Calculated properties

r2SCAN run on perovskite O3PbRu (Pnma, #62) finished: plasma frequency = 2.79 eV, rms Fermi velocity = 3.77 ×10⁵ m/s, resistivity times mean free path = 25.1 ×10⁻¹⁶ Ω m², lowest plasma frequency = 2.62 eV, highest plasma frequency = 2.95 eV, resistivity times mean free path along best axis = 24.0 ×10⁻¹⁶ Ω m²
r2SCAN run on AlEu2O6Ti (P21/c, #14) finished: plasma frequency = 0.54 eV, rms Fermi velocity = 0.30 ×10⁵ m/s, resistivity times mean free path = 52.8 ×10⁻¹⁶ Ω m², lowest plasma frequency = 0.24 eV, highest plasma frequency = 0.73 eV, resistivity times mean free path along best axis = 30.8 ×10⁻¹⁶ Ω m²
r2SCAN run on Al2Ga5Mg5 (C2/m, #12) finished: plasma frequency = 6.32 eV, rms Fermi velocity = 9.19 ×10⁵ m/s, resistivity times mean free path = 12.0 ×10⁻¹⁶ Ω m², lowest plasma frequency = 6.04 eV, highest plasma frequency = 6.53 eV, resistivity times mean free path along best axis = 11.3 ×10⁻¹⁶ Ω m²
r2SCAN+rVV10 run on PoSe5Tl4 (I4/m, #87) finished: plasma frequency = 3.76 eV, rms Fermi velocity = 5.66 ×10⁵ m/s, resistivity times mean free path = 20.5 ×10⁻¹⁶ Ω m², lowest plasma frequency = 2.87 eV, highest plasma frequency = 5.09 eV, resistivity times mean free path along best axis = 11.8 ×10⁻¹⁶ Ω m²